First-principles data

V5Au (Cmmm), Pd substituting for Au, 1 in 4 by r2SCAN+SOC → energy of substitution -0.17 eV